We ran LAK on r2SCAN geometries on a Ga atom (neighbours O at 1.87, 1.90, 1.92, 1.93 and 1.98 Å; nearest metal Ga at 2.70 Å; 4.94 Å from the defect) at an O vacancy (charge +1; the missing O was bonded to 1 In, 1 Ga and 1 Zn; nearest metals In at 2.3 Å, Zn at 2.6 Å, Zn at 2.8 Å, Ga at 2.9 Å and In at 3.1 Å) in a-InGaZnO4 (low density, 5.24 g/cc) (remark: not checked against measurements; a learned potential made the glass; it may ionize in a larger cell; the isotropic part lacks core polarization; this form is never the stable one in HSE06) and found that its isotropic hyperfine coupling a_iso of gallium-69 is 84.9 MHz, its gallium-69 principal hyperfine value of least magnitude is 82.0 MHz, its ⁶⁹Ga hyperfine coupling Ayy (intermediate-magnitude principal value) is 82.2 MHz and its largest-magnitude principal value of the ⁶⁹Ga hyperfine tensor is 90.4 MHz. When a Ga atom (neighbours O at 1.81, 1.83, 1.85 and 1.86 Å; nearest metal Ga at 3.02 Å; 4.39 Å from the defect) at an O vacancy (charge +1; the missing O was bonded to 3 Ga; nearest metals Ga at 1.7 Å, Ga at 2.0 Å, Ga at 2.3 Å, Ga at 3.1 Å and Ga at 3.6 Å) in amorphous Ga2O3 (a-Ga2O3) is calculated with LAK on r2SCAN geometries (remark: not checked against measurements; a learned potential made the glass; the isotropic part lacks core polarization; this form is never the stable one in HSE06), the isotropic hyperfine coupling a_iso of gallium-69 is 56.8 MHz, the gallium-69 principal hyperfine value of least magnitude is 53.5 MHz, the ⁶⁹Ga hyperfine coupling Ayy (intermediate-magnitude principal value) is 54.3 MHz and the largest-magnitude principal value of the ⁶⁹Ga hyperfine tensor is 62.7 MHz.